First-principles data

Within DFT-r2SCAN, K2PbSeTe in P2_1/m is found to have a static εr of 9.2.